Ni2AuCuIn2 [P3m1]; vdW-DF (remark: doubtful: it includes the strain energy of another functional's geometry); ΔH$_f$ 0.14 eV/atom
CSi3 [P-4m2]; DFT (r2SCAN); Debye temperature from elastic wave velocities 802.2 K